First-principles data

Ta2MoTe6 [Cm] | r²SCAN+rVV10 | absolute value of the nuclear quadrupole coupling constant of molybdenum: 4.12 MHz | maximum molybdenum nuclear quadrupole resonance (NQR) frequency: 1.24 MHz
Na2BeGeO4 [P21/c] | r2SCAN | absolute value of the nuclear quadrupole coupling constant of germanium: 23.1 MHz | maximum germanium nuclear quadrupole resonance (NQR) frequency: 3.79 MHz
ScCu2 [I4/mmm] | r2SCAN | absolute value of the nuclear quadrupole coupling constant of copper: 5.67 MHz | maximum copper nuclear quadrupole resonance (NQR) frequency: 2.83 MHz
La2CoGa10 [I4/mmm] | r2SCAN | absolute value of the nuclear quadrupole coupling constant of cobalt: 6.74 MHz | maximum cobalt nuclear quadrupole resonance (NQR) frequency: 1.44 MHz
SrScAsH2 [Cmcm] | r2SCAN | absolute value of the nuclear quadrupole coupling constant of scandium: 2.43 MHz | maximum scandium nuclear quadrupole resonance (NQR) frequency: 0.521 MHz | principal component of the electric field gradient at the arsenic site: 4.01 ×10²¹ V/m² | η_Q(As): 0.14 | absolute value of the nuclear quadrupole coupling constant of arsenic: 30.1 MHz | maximum arsenic nuclear quadrupole resonance (NQR) frequency: 15.1 MHz
Cu2Zn6Al [C2/m] | r2SCAN | absolute value of the nuclear quadrupole coupling constant of aluminum: 7.29 MHz | maximum aluminum nuclear quadrupole resonance (NQR) frequency: 2.13 MHz
TaVB [Pnma] | r2SCAN | absolute value of the nuclear quadrupole coupling constant of vanadium: 1.63 MHz | maximum vanadium nuclear quadrupole resonance (NQR) frequency: 0.344 MHz | principal component of the electric field gradient at the boron site: -0.30 ×10²¹ V/m² | η_Q(B): 0.49 | absolute value of the nuclear quadrupole coupling constant of boron: 0.298 MHz | maximum boron nuclear quadrupole resonance (NQR) frequency: 0.155 MHz
C6H6NNaO3S [P21/c] | r²SCAN+rVV10 | absolute value of the nuclear quadrupole coupling constant of nitrogen: 3.98 MHz | maximum nitrogen nuclear quadrupole resonance (NQR) frequency: 3.32 MHz | principal component of the electric field gradient at the sulfur site: -1.44 ×10²¹ V/m² | η_Q(S): 0.53 | absolute value of the nuclear quadrupole coupling constant of sulfur: 2.42 MHz | maximum sulfur nuclear quadrupole resonance (NQR) frequency: 1.26 MHz
Na4AlSbO6 [C2] | r2SCAN | absolute value of the nuclear quadrupole coupling constant of antimony: 36.0 MHz | maximum antimony nuclear quadrupole resonance (NQR) frequency: 10.4 MHz
K3La3HfS8 [R-3m] | r²SCAN+rVV10 | absolute value of the nuclear quadrupole coupling constant of lanthanum: 45.9 MHz | maximum lanthanum nuclear quadrupole resonance (NQR) frequency: 9.79 MHz | principal component of the electric field gradient at the hafnium site: 2.52 ×10²¹ V/m² | η_Q(Hf): 0.00 | absolute value of the nuclear quadrupole coupling constant of hafnium: 205 MHz | maximum hafnium nuclear quadrupole resonance (NQR) frequency: 44.0 MHz
MnNi2Rh3 [Cmmm] | r2SCAN | absolute value of the nuclear quadrupole coupling constant of nickel: 1.96 MHz | maximum nickel nuclear quadrupole resonance (NQR) frequency: 0.984 MHz
Zn4Ga4Al [I4/mmm] | r2SCAN | absolute value of the nuclear quadrupole coupling constant of gallium: 5.71 MHz | maximum gallium nuclear quadrupole resonance (NQR) frequency: 3.16 MHz | principal component of the electric field gradient at the aluminum site: -0.17 ×10²¹ V/m² | η_Q(Al): 0.00 | absolute value of the nuclear quadrupole coupling constant of aluminum: 0.587 MHz | maximum aluminum nuclear quadrupole resonance (NQR) frequency: 0.176 MHz
Cs2TlScBr6 [R-3] | r²SCAN+rVV10 | absolute value of the nuclear quadrupole coupling constant of bromine: 99.6 MHz | maximum bromine nuclear quadrupole resonance (NQR) frequency: 49.9 MHz
Bi4Mn6O19 [I23] | r²SCAN+U | absolute value of the nuclear quadrupole coupling constant of manganese: 11.2 MHz | maximum manganese nuclear quadrupole resonance (NQR) frequency: 3.26 MHz
CsLiBaP2O7 [P21/c] | r2SCAN | absolute value of the nuclear quadrupole coupling constant of lithium: 0.063 MHz | maximum lithium nuclear quadrupole resonance (NQR) frequency: 0.034 MHz | principal component of the electric field gradient at the barium site: 9.05 ×10²¹ V/m² | η_Q(Ba): 0.41 | absolute value of the nuclear quadrupole coupling constant of barium: 51.6 MHz | maximum barium nuclear quadrupole resonance (NQR) frequency: 26.5 MHz
Tl4OIF [P21/m] | r²SCAN+rVV10 | absolute value of the nuclear quadrupole coupling constant of iodine: 152 MHz | maximum iodine nuclear quadrupole resonance (NQR) frequency: 45.1 MHz | principal component of the electric field gradient at the fluorine site: 2.45 ×10²¹ V/m² | η_Q(F): 0.49
Fr2(OH)Br [P21/m] | r²SCAN+rVV10 | absolute value of the nuclear quadrupole coupling constant of hydrogen: 0.316 MHz | maximum hydrogen nuclear quadrupole resonance (NQR) frequency: 0.238 MHz | principal component of the electric field gradient at the bromine site: -1.07 ×10²¹ V/m² | η_Q(Br): 0.47 | absolute value of the nuclear quadrupole coupling constant of bromine: 8.01 MHz | maximum bromine nuclear quadrupole resonance (NQR) frequency: 4.15 MHz
Ta2NiGe [P-1] | r2SCAN | absolute value of the nuclear quadrupole coupling constant of germanium: 45.0 MHz | maximum germanium nuclear quadrupole resonance (NQR) frequency: 7.45 MHz
C16H24Br2N4O2S2 [P-1] | r²SCAN+rVV10 | absolute value of the nuclear quadrupole coupling constant of sulfur: 31.2 MHz | maximum sulfur nuclear quadrupole resonance (NQR) frequency: 16.9 MHz | principal component of the electric field gradient at the bromine site: -3.85 ×10²¹ V/m² | η_Q(Br): 0.75 | absolute value of the nuclear quadrupole coupling constant of bromine: 28.8 MHz | maximum bromine nuclear quadrupole resonance (NQR) frequency: 15.7 MHz
ZrTi4Ni2 [Cmmm] | r2SCAN | absolute value of the nuclear quadrupole coupling constant of nickel: 1.54 MHz | maximum nickel nuclear quadrupole resonance (NQR) frequency: 0.817 MHz
C14H10Cl2N2 [P21/c] | r²SCAN+rVV10 | absolute value of the nuclear quadrupole coupling constant of chlorine: 68.5 MHz | maximum chlorine nuclear quadrupole resonance (NQR) frequency: 34.4 MHz
TlNiAsBr6 [P312] | r²SCAN+U+rVV10 | absolute value of the nuclear quadrupole coupling constant of bromine: 198 MHz | maximum bromine nuclear quadrupole resonance (NQR) frequency: 107 MHz
La2ZnMnO6 [C2/m] | r²SCAN+U | absolute value of the nuclear quadrupole coupling constant of zinc: 1.59 MHz | maximum zinc nuclear quadrupole resonance (NQR) frequency: 0.442 MHz | principal component of the electric field gradient at the manganese site: -0.40 ×10²¹ V/m² | η_Q(Mn): 0.78 | absolute value of the nuclear quadrupole coupling constant of manganese: 3.23 MHz | maximum manganese nuclear quadrupole resonance (NQR) frequency: 0.886 MHz
Sc4MgPtCu2 [R-3m] | r2SCAN | absolute value of the nuclear quadrupole coupling constant of copper: 6.01 MHz | maximum copper nuclear quadrupole resonance (NQR) frequency: 3.01 MHz
CaAsO3 [Cmcm] | r2SCAN | absolute value of the nuclear quadrupole coupling constant of arsenic: 107 MHz | maximum arsenic nuclear quadrupole resonance (NQR) frequency: 61.3 MHz
LiNiOF2 [P21/c] | r²SCAN+U | absolute value of the nuclear quadrupole coupling constant of oxygen: 18.4 MHz | maximum oxygen nuclear quadrupole resonance (NQR) frequency: 5.45 MHz
K2LiCaBr5 [Cmc21] | r²SCAN+rVV10 | absolute value of the nuclear quadrupole coupling constant of calcium: 1.33 MHz | maximum calcium nuclear quadrupole resonance (NQR) frequency: 0.264 MHz
Ti3In [Pm-3n] | r2SCAN | absolute value of the nuclear quadrupole coupling constant of indium: 4.64 MHz | maximum indium nuclear quadrupole resonance (NQR) frequency: 0.741 MHz
C6H4Br2ClN [P21/c] | r²SCAN+rVV10 | absolute value of the nuclear quadrupole coupling constant of chlorine: 69.8 MHz | maximum chlorine nuclear quadrupole resonance (NQR) frequency: 35.0 MHz
Ra2AcSbO6 [R-3] | r2SCAN | absolute value of the nuclear quadrupole coupling constant of antimony: 0.602 MHz | maximum antimony nuclear quadrupole resonance (NQR) frequency: 0.181 MHz | principal component of the electric field gradient at the oxygen site: 6.08 ×10²¹ V/m² | η_Q(O): 0.09 | absolute value of the nuclear quadrupole coupling constant of oxygen: 3.77 MHz | maximum oxygen nuclear quadrupole resonance (NQR) frequency: 1.13 MHz
C11H12ClN3O [P-1] | r²SCAN+rVV10 | absolute value of the nuclear quadrupole coupling constant of chlorine: 4.18 MHz | maximum chlorine nuclear quadrupole resonance (NQR) frequency: 2.31 MHz
Pd3P2Se6S2 [P-3m1] | r²SCAN+rVV10 | absolute value of the nuclear quadrupole coupling constant of sulfur: 24.8 MHz | maximum sulfur nuclear quadrupole resonance (NQR) frequency: 12.4 MHz